DFT results

With r²SCAN, we obtain for orthorhombic NiPt5Zn2 in No. 55 a Ni 3d PDOS per atom integrated over occupied states of 8.7, a barycentre of the filled part of the Ni 3d band referenced to the Fermi energy of -1.94 eV, a Pt 5d PDOS per atom integrated over occupied states of 9.1, a barycentre of the filled part of the Pt 5d band referenced to the Fermi energy of -3.29 eV, a Zn 3d PDOS per atom integrated over occupied states of 10 and a barycentre of the filled part of the Zn 3d band referenced to the Fermi energy of -7.15 eV.
With r²SCAN, we obtain for trigonal Cs2F6Re in No. 164 a Cs 5p PDOS per atom integrated over occupied states of 6.0, a VBM-referenced center of mass of the occupied Cs 5p partial DOS of -7.55 eV, a Re 5d PDOS per atom integrated over occupied states of 4.4, a VBM-referenced center of mass of the occupied Re 5d partial DOS of -3.37 eV, a F 2p PDOS per atom integrated over occupied states of 5.6 and a VBM-referenced center of mass of the occupied F 2p partial DOS of -4.93 eV.
Calculations on tetragonal Ga2PtTi3 in No. 123 with r²SCAN yield a Ga 4p PDOS per atom integrated over occupied states of 2.5 and a barycentre of the filled part of the Ga 4p band referenced to the Fermi energy of -3.25 eV.
Calculations on TlZnBe3F9 in P-6c2 with r²SCAN yield a F 2p PDOS per atom integrated over occupied states of 5.6 and a VBM-referenced center of mass of the occupied F 2p partial DOS of -3.10 eV.
With r²SCAN, we obtain for tetragonal InMn3Pd12 in No. 123 an In 5p PDOS per atom integrated over occupied states of 1.9 and a barycentre of the filled part of the In 5p band referenced to the Fermi energy of -3.70 eV.
With r²SCAN, we obtain for La3Pt4Ge4 in Immm a La 5d PDOS per atom integrated over occupied states of 2.0, a barycentre of the filled part of the La 5d band referenced to the Fermi energy of -2.65 eV, a La 4f PDOS per atom integrated over occupied states of 0.2, a barycentre of the filled part of the La 4f band referenced to the Fermi energy of -1.99 eV, a Pt 5d PDOS per atom integrated over occupied states of 9.0 and a barycentre of the filled part of the Pt 5d band referenced to the Fermi energy of -3.64 eV.
With r²SCAN, we obtain for tetragonal Cd2F7Tl3 in No. 139 a Tl 6s PDOS per atom integrated over occupied states of 1.9, a VBM-referenced center of mass of the occupied Tl 6s partial DOS of -2.16 eV, a Tl 6p PDOS per atom integrated over occupied states of 0.4, a VBM-referenced center of mass of the occupied Tl 6p partial DOS of -2.58 eV, a Cd 4d PDOS per atom integrated over occupied states of 9.9 and a VBM-referenced center of mass of the occupied Cd 4d partial DOS of -5.37 eV.
With r²SCAN, we obtain for orthorhombic Ba3In9Pt2 in No. 71 an In 5p PDOS per atom integrated over occupied states of 2.3 and a barycentre of the filled part of the In 5p band referenced to the Fermi energy of -2.78 eV.
Calculations on La2FeSi3 in Fmmm with r²SCAN yield a Si 3p PDOS per atom integrated over occupied states of 3.0 and a barycentre of the filled part of the Si 3p band referenced to the Fermi energy of -2.86 eV.
With r²SCAN, we obtain for HfZrFeCu in F-43m a Cu 3d PDOS per atom integrated over occupied states of 9.6 and a barycentre of the filled part of the Cu 3d band referenced to the Fermi energy of -3.53 eV.
Calculations on orthorhombic Cl3La2N in No. 72 with r²SCAN yield a Cl 3p PDOS per atom integrated over occupied states of 5.4 and a VBM-referenced center of mass of the occupied Cl 3p partial DOS of -2.80 eV.
With r²SCAN, we obtain for Y7Ga2Te2 in Imm2 a Te 5s PDOS per atom integrated over occupied states of 1.6, a barycentre of the filled part of the Te 5s band referenced to the Fermi energy of -12.57 eV, a Te 5p PDOS per atom integrated over occupied states of 4.5 and a barycentre of the filled part of the Te 5p band referenced to the Fermi energy of -4.33 eV.
With r²SCAN, we obtain for tetragonal Ga3Ge4MgSr2 in No. 115 a Ge 4p PDOS per atom integrated over occupied states of 3.2 and a barycentre of the filled part of the Ge 4p band referenced to the Fermi energy of -3.13 eV.
With r²SCAN, we obtain for Ca2ScHfAs4 in P2/m a Sc 3d PDOS per atom integrated over occupied states of 1.7, a Hf 5d PDOS per atom integrated over occupied states of 2.7, an As 4s PDOS per atom integrated over occupied states of 1.7, a barycentre of the filled part of the As 4s band referenced to the Fermi energy of -9.93 eV, an As 4p PDOS per atom integrated over occupied states of 4.3 and a barycentre of the filled part of the As 4p band referenced to the Fermi energy of -1.79 eV.
With r²SCAN, we obtain for rhombohedral Ga4LaNiRu2 in No. 166 a Ru 4d PDOS per atom integrated over occupied states of 7.5, a barycentre of the filled part of the Ru 4d band referenced to the Fermi energy of -2.06 eV, a Ga 4s PDOS per atom integrated over occupied states of 1.1, a barycentre of the filled part of the Ga 4s band referenced to the Fermi energy of -6.91 eV, a Ga 4p PDOS per atom integrated over occupied states of 2.1 and a barycentre of the filled part of the Ga 4p band referenced to the Fermi energy of -3.45 eV.
With r2SCAN+U, we obtain for monoclinic Mn2O4Tl in No. 15 an O 2p PDOS per atom integrated over occupied states of 5.1 and a barycentre of the filled part of the O 2p band referenced to the Fermi energy of -4.25 eV.
With r²SCAN, we obtain for BaMg(CO3)2 in R-3c a Ba 5p PDOS per atom integrated over occupied states of 6.0, a VBM-referenced center of mass of the occupied Ba 5p partial DOS of -10.80 eV, a C 2p PDOS per atom integrated over occupied states of 1.4, a VBM-referenced center of mass of the occupied C 2p partial DOS of -6.15 eV, an O 2p PDOS per atom integrated over occupied states of 4.9 and a VBM-referenced center of mass of the occupied O 2p partial DOS of -3.32 eV.
With r²SCAN, we obtain for tetragonal Al2MnPdPt2Ti2 in No. 115 a Pt 5d PDOS per atom integrated over occupied states of 8.9, a barycentre of the filled part of the Pt 5d band referenced to the Fermi energy of -4.54 eV, an Al 3p PDOS per atom integrated over occupied states of 2.6 and a barycentre of the filled part of the Al 3p band referenced to the Fermi energy of -3.86 eV.
Calculations on C18H16N2O4 in P-1 with r2SCAN+rVV10 yield a C 2p PDOS per atom integrated over occupied states of 2.7, a VBM-referenced center of mass of the occupied C 2p partial DOS of -4.68 eV, a H 1s PDOS per atom integrated over occupied states of 0.7, a VBM-referenced center of mass of the occupied H 1s partial DOS of -5.65 eV, an O 2p PDOS per atom integrated over occupied states of 4.7 and a VBM-referenced center of mass of the occupied O 2p partial DOS of -3.21 eV.
Calculations on rhombohedral B3V in No. 166 with r²SCAN yield a V 3d PDOS per atom integrated over occupied states of 3.9, a barycentre of the filled part of the V 3d band referenced to the Fermi energy of -2.71 eV, a B 2p PDOS per atom integrated over occupied states of 2.5 and a barycentre of the filled part of the B 2p band referenced to the Fermi energy of -5.65 eV.
With r²SCAN, we obtain for Ba4Pd3In in Pmm2 a Ba 5p PDOS per atom integrated over occupied states of 6.0, a barycentre of the filled part of the Ba 5p band referenced to the Fermi energy of -14.06 eV, a Pd 4d PDOS per atom integrated over occupied states of 9.6, a barycentre of the filled part of the Pd 4d band referenced to the Fermi energy of -2.53 eV, an In 5s PDOS per atom integrated over occupied states of 1.6 and a barycentre of the filled part of the In 5s band referenced to the Fermi energy of -5.32 eV.
Calculations on trigonal Ru2V4W3 in No. 164 with r²SCAN yield a V 3d PDOS per atom integrated over occupied states of 3.8, a barycentre of the filled part of the V 3d band referenced to the Fermi energy of -2.40 eV, a W 5d PDOS per atom integrated over occupied states of 5.1, a barycentre of the filled part of the W 5d band referenced to the Fermi energy of -2.90 eV, a Ru 4d PDOS per atom integrated over occupied states of 7.2 and a barycentre of the filled part of the Ru 4d band referenced to the Fermi energy of -3.50 eV.
With r²SCAN, we obtain for cubic Co4GaNb in No. 216 a Ga 4p PDOS per atom integrated over occupied states of 2.7 and a barycentre of the filled part of the Ga 4p band referenced to the Fermi energy of -3.91 eV.
Calculations on monoclinic Cl8Na2Ti3 in No. 12 with r2SCAN+U yield a Ti 3d PDOS per atom integrated over occupied states of 2.6, a VBM-referenced center of mass of the occupied Ti 3d partial DOS of -1.37 eV, a Cl 3p PDOS per atom integrated over occupied states of 5.6 and a VBM-referenced center of mass of the occupied Cl 3p partial DOS of -4.44 eV.